CuGeF₄ (space group C2/c, no. 15), at 9 gigapascals
functional: GGA-PBEsol
average volume per atom: 11.3 Å^3/atom

PtErO₂ (space group R3̄m, no. 166)
functional: SevenNet-0 (machine-learned potential)
average volume per atom: 16.0 Å^3/atom